Simulation summary

compound & symmetry & case & theory & result \\
\hline
HfSiC2 & P3m1 & (11-20) surface, 10.0 Å film & GGA-PBEsol & calculated band gap 1.35 eV \\
GaAl2As2P & Cm & - & MACE-MPA-0+D3(BJ) (machine-learned potential) & compression modulus 89 GPa \\
Bi4Sb2Te9 & C2/m & - & HSE06@PBE & calculated minimum direct energy gap 0.379 eV \\
In2GaAs2Sb & P3m1 & neutral vacant indium site (Vac(In)) (next to 3 As and 1 Sb), 24-atom host supercell & GGA-PBEsol & density of states within about 0.4 eV of the Fermi energy 0.345 states/eV per atom \\